Simulation summary

L12 TaRh3 by MS2 => mean density of states in a window of roughly ±0.2 eV centred on EF 0.430 states/eV per atom, Fermi-surface average of vF 5.826 10⁵ m/s
NbRuFeIn in #216, -1.5% biaxial strain in the (001) plane by DFT-LDA => mean density of states in a window of roughly ±0.2 eV centred on EF 0.267 states/eV per atom, Fermi-surface average of vF 2.163 10⁵ m/s
V5RuGe2 in #115 by DFT (PBEsol) => mean density of states in a window of roughly ±0.2 eV centred on EF 0.546 states/eV per atom
Ti3Sn in #221, -1.2% biaxial strain in the (110) plane by r2SCAN meta-GGA => mean density of states in a window of roughly ±0.2 eV centred on EF 1.210 states/eV per atom, E_strained − E_unstrained 4.153 meV/atom, mean in-plane stress σ∥ (positive = tensile) -3.111 GPa